DFT results

Crystal	Theory	Remark	Activation barrier relative to the adsorbed reactant [eV]
AlH(CH3)2Cl* → Al(CH3)2Cl* + H* step on the Al-terminated γ-TiAl(110) slab	rev-vdW-DF2	this method missed its lab check; a bond is so stretched that an adsorbate may be little more than its pieces; the saddle has no imaginary mode on a rigid slab	0.01
the reaction SiN* → N* + Si* on Mo(110)	rev-vdW-DF2	this method missed its lab check	0.30